1. Ca2OPo (P4/nmm, no. 129): r²SCAN crystal density 5.280 g/cm³, mean nearest-neighbour distance 2.528 Å, cell length a 4.571 Å, unit-cell edge length c 9.185 Å, mean first-shell distance at the Ca site 2.359 Å
2. CsScTe2 (P6_3/mmc, no. 194): GGA-PBEsol (remark: doubtful) static dielectric constant ε_0 16.2
3. MgHgZnS3 (P3m1): mBJ directionally averaged hole effective mass (harmonic mean) 0.670 m_0
4. HfO8Ti2Zr (P422, no. 89): r²SCAN ΔH_f -3.58 eV/atom
5. Ag2SbGaTe4 (Ama2): AM05 (remark: doubtful: it includes the strain energy of another functional's geometry) ΔE relative to the Fmm2 configuration 17.90 meV per atom
6. AlTa (Pm-3m, no. 221): GGA-PBEsol (remark: doubtful) average v_F 4.657 10⁵ m/s
7. GaInLa6Mn2S14 (P3, no. 143), ferromagnetic order: r²SCAN maximum spin magnetic moment on a single atom 4.410 Bohr magnetons
8. La3Mg3PdPt2 (P-62m, no. 189), +1% (0001) biaxial strain: GGA-PBEsol average volume per atom 23.0 Å³/atom
9. Au2CdSe2SiTe2 (Fmm2, no. 42): GGA-PBEsol (remark: without LO-TO splitting) highest Γ-point phonon frequency 349 cm-1
10. OsS2Cl12 (C2/m): rVV10 mean first-shell distance at the Cl site 2.222 Å
11. Al2Ga6S3Se5 (P3m1, no. 156): DD-RSH-CAM computed E_g^dir 2.705 eV
12. C5Mo2Ti2W (R3m, no. 160), -3.6% (0001) biaxial strain, out-of-plane dimension fixed: r²SCAN N(E) within ~0.2 eV of E_F 0.406 states/eV per atom, strain energy 66.92 meV per atom, average in-plane stress (tensile positive) -31.23 GPa
13. Mg3P2O8 (Cmce), +1% biaxial strain in the (001) plane: r²SCAN cell length a 5.943 Å, lattice parameter b 11.01 Å, unit-cell edge length c 7.861 Å, crystal density 3.394 g/cm³, mean nearest-neighbour distance 1.651 Å, shortest P nearest-neighbour distance 1.536 Å; vs experimental value: unstrained Mg3P2O8 (farringtonite, P21/c): density 2.76 g/cm³ (calculated X-ray density)
14. Cr2Ta3 (I4/mmm, no. 139): SevenNet-l3i5 (machine-learned potential) ΔH_f 0.03 eV/atom
15. InGa4P2As3 (Imm2): PET-OMAD-S (machine-learned potential) K_0 67 GPa
16. C14H4S12 (P-1), -2% biaxial strain in the (001) plane: r2SCAN+D3(BJ) longest center-to-vertex distance in the H coordination polyhedron 1.083 Å, strain along the (001) plane normal 1.617 %